DFT results

Q: What does r²SCAN shifted to the HSE06 gap give for Cs2Pu3O8(TeO3)2 in P-1?
A: The n at 589 nm along the indicatrix axis 7° from the crystallographic c axis is 1.92, the 589 nm refractive index along an indicatrix axis inclined at 31° to b is 1.96 and the refractive index at 589 nm in a direction 18° from the a axis is 2.07.